Calculated properties

r2SCAN predicts that vacancy-ordered double perovskite cesium hexachlorotechnetate (Fm-3m) has a TDDFT absorption depth at 30.4 nm of 72.4 nm, a TDDFT absorption depth at 58.4 nm of 8.5 nm, a 30.4 nm reflectivity calculated with time-dependent DFT of 0.32 %, a 58.4 nm reflectivity calculated with time-dependent DFT of 14.3 % and an absorption length ratio L_abs(30.4 nm)/L_abs(58.4 nm) of 8.5. r2SCAN predicts that Fe7Ir (Im-3m) has a TDDFT absorption depth at 30.4 nm of 16.0 nm, a TDDFT absorption depth at 58.4 nm of 6.5 nm, a 30.4 nm reflectivity calculated with time-dependent DFT of 1.12 % and a 58.4 nm reflectivity calculated with time-dependent DFT of 15.8 %. r2SCAN predicts that β-uranium disilicide has a TDDFT absorption depth at 30.4 nm of 21.0 nm, a TDDFT absorption depth at 58.4 nm of 22.2 nm, a 30.4 nm reflectivity calculated with time-dependent DFT of 0.94 % and a 58.4 nm reflectivity calculated with time-dependent DFT of 4.17 %. r2SCAN predicts that SrCoRuO5 (C2/c) has a TDDFT absorption depth at 30.4 nm of 15.4 nm, a TDDFT absorption depth at 58.4 nm of 9.2 nm, a 30.4 nm reflectivity calculated with time-dependent DFT of 1.39 % and a 58.4 nm reflectivity calculated with time-dependent DFT of 5.81 %. r2SCAN gives NpRu2Si2 (I4/mmm) a TDDFT absorption depth at 30.4 nm of 21.8 nm, a TDDFT absorption depth at 58.4 nm of 11.1 nm, a 30.4 nm reflectivity calculated with time-dependent DFT of 0.96 % and a 58.4 nm reflectivity calculated with time-dependent DFT of 10.2 %. r2SCAN predicts that cesium hexachlororuthenate(IV) (Fm-3m) has a TDDFT absorption depth at 30.4 nm of 105.4 nm, a TDDFT absorption depth at 58.4 nm of 8.5 nm, a 30.4 nm reflectivity calculated with time-dependent DFT of 0.41 %, a 58.4 nm reflectivity calculated with time-dependent DFT of 14.8 % and an absorption length ratio L_abs(30.4 nm)/L_abs(58.4 nm) of 12.4. r2SCAN gives Gd2SiO5 (P21/c) a TDDFT absorption depth at 30.4 nm of 14.7 nm, a TDDFT absorption depth at 58.4 nm of 8.9 nm, a 30.4 nm reflectivity calculated with time-dependent DFT of 2.2 % and a 58.4 nm reflectivity calculated with time-dependent DFT of 6.9 %. r2SCAN predicts that coesite (silica) has a TDDFT absorption depth at 30.4 nm of 20.6 nm, a TDDFT absorption depth at 58.4 nm of 6.2 nm, a 30.4 nm reflectivity calculated with time-dependent DFT of 0.81 % and a 58.4 nm reflectivity calculated with time-dependent DFT of 15.0 %. r2SCAN predicts that Mg3Rh4Al (Im-3m) has a TDDFT absorption depth at 30.4 nm of 23.0 nm, a TDDFT absorption depth at 58.4 nm of 8.9 nm, a 30.4 nm reflectivity calculated with time-dependent DFT of 0.58 % and a 58.4 nm reflectivity calculated with time-dependent DFT of 9.3 %. r2SCAN predicts that gadolinium pyrosilicate (P21/c) has a TDDFT absorption depth at 30.4 nm of 14.1 nm, a TDDFT absorption depth at 58.4 nm of 6.9 nm, a 30.4 nm reflectivity calculated with time-dependent DFT of 2.14 % and a 58.4 nm reflectivity calculated with time-dependent DFT of 11.3 %. r2SCAN gives Mn3Al2Ge (Cmmm) a TDDFT absorption depth at 30.4 nm of 38.7 nm, a TDDFT absorption depth at 58.4 nm of 19.7 nm, a 30.4 nm reflectivity calculated with time-dependent DFT of 0.20 % and a 58.4 nm reflectivity calculated with time-dependent DFT of 8.1 %. r2SCAN gives B20 ruthenium monosilicide a TDDFT absorption depth at 30.4 nm of 22.7 nm, a TDDFT absorption depth at 58.4 nm of 7.7 nm, a 30.4 nm reflectivity calculated with time-dependent DFT of 0.94 % and a 58.4 nm reflectivity calculated with time-dependent DFT of 32.4 %. r2SCAN predicts that BeVS3 (Cmc21) has a TDDFT absorption depth at 30.4 nm of 172.0 nm, a TDDFT absorption depth at 58.4 nm of 18.1 nm, a 30.4 nm reflectivity calculated with time-dependent DFT of 0.10 % and a 58.4 nm reflectivity calculated with time-dependent DFT of 7.9 %. r2SCAN gives antiperovskite Ca3GeN a TDDFT absorption depth at 30.4 nm of 15.6 nm, a TDDFT absorption depth at 58.4 nm of 44.3 nm, a 30.4 nm reflectivity calculated with time-dependent DFT of 1.74 % and a 58.4 nm reflectivity calculated with time-dependent DFT of 0.30 %. r2SCAN gives MnSc4S7 (Cm) a TDDFT absorption depth at 30.4 nm of 16.9 nm, a TDDFT absorption depth at 58.4 nm of 15.2 nm, a 30.4 nm reflectivity calculated with time-dependent DFT of 0.77 % and a 58.4 nm reflectivity calculated with time-dependent DFT of 15.0 %. r2SCAN predicts that AlV4S8 (F-43m) has a TDDFT absorption depth at 30.4 nm of 102.8 nm, a TDDFT absorption depth at 58.4 nm of 10.2 nm, a 30.4 nm reflectivity calculated with time-dependent DFT of 0.14 % and a 58.4 nm reflectivity calculated with time-dependent DFT of 25.7 %. r2SCAN gives Ca4Co3C5 (P-1) a TDDFT absorption depth at 30.4 nm of 18.5 nm, a TDDFT absorption depth at 58.4 nm of 23.4 nm, a 30.4 nm reflectivity calculated with time-dependent DFT of 1.72 % and a 58.4 nm reflectivity calculated with time-dependent DFT of 1.09 %. r2SCAN predicts that B3 beryllium sulfide has a TDDFT absorption depth at 30.4 nm of 266.8 nm, a TDDFT absorption depth at 58.4 nm of 11.2 nm, a 30.4 nm reflectivity calculated with time-dependent DFT of 0.37 % and a 58.4 nm reflectivity calculated with time-dependent DFT of 22.3 %. r2SCAN gives EuRu2CP (Cmcm) a TDDFT absorption depth at 30.4 nm of 18.8 nm, a TDDFT absorption depth at 58.4 nm of 9.2 nm, a 30.4 nm reflectivity calculated with time-dependent DFT of 1.37 % and a 58.4 nm reflectivity calculated with time-dependent DFT of 10.4 %. r2SCAN gives AlCr4S8 (F-43m) a TDDFT absorption depth at 30.4 nm of 124.2 nm, a TDDFT absorption depth at 58.4 nm of 11.9 nm, a 30.4 nm reflectivity calculated with time-dependent DFT of 0.18 %, a 58.4 nm reflectivity calculated with time-dependent DFT of 18.1 % and an absorption length ratio L_abs(30.4 nm)/L_abs(58.4 nm) of 10.4. r2SCAN gives Sr2MnS3 (Pnma) a TDDFT absorption depth at 30.4 nm of 43.1 nm, a TDDFT absorption depth at 58.4 nm of 16.0 nm, a 30.4 nm reflectivity calculated with time-dependent DFT of 0.67 % and a 58.4 nm reflectivity calculated with time-dependent DFT of 2.9 %. r2SCAN gives TbNbRu2 (P4/mmm) a TDDFT absorption depth at 30.4 nm of 9.0 nm, a TDDFT absorption depth at 58.4 nm of 9.7 nm, a 30.4 nm reflectivity calculated with time-dependent DFT of 3.76 % and a 58.4 nm reflectivity calculated with time-dependent DFT of 7.7 %. r2SCAN gives Li3Cu2Al3 (R3m) a TDDFT absorption depth at 30.4 nm of 60.2 nm, a TDDFT absorption depth at 58.4 nm of 43.1 nm, a 30.4 nm reflectivity calculated with time-dependent DFT of 0.11 % and a 58.4 nm reflectivity calculated with time-dependent DFT of 2.65 %. r2SCAN gives orthorhombic holmium chromite a TDDFT absorption depth at 30.4 nm of 9.9 nm, a TDDFT absorption depth at 58.4 nm of 7.2 nm, a 30.4 nm reflectivity calculated with time-dependent DFT of 2.93 % and a 58.4 nm reflectivity calculated with time-dependent DFT of 9.4 %.